| Formula | Symmetry | Case | Functional | Result |
|---|---|---|---|---|
| Sr2CaPbO | P4/mmm, #123 | - | HSE06 | calculated band gap 0.4 eV |
| Ag5Pb2O6 | P-31m | neutral Pb vacancy, 26-atom cell, from the pure elements | PBEsol | formation energy 5.4 eV |
| 24H-cadmium iodide | - | 2D sheet, 3-layer | optB88-vdW | hole mass (harmonic mean over directions) 0.643 m_e |
| ZrTiSn2S8 | P2, #3 | - | MACE-MPA-0+D3(BJ) (machine-learned potential) | volume 22 Å³/atom |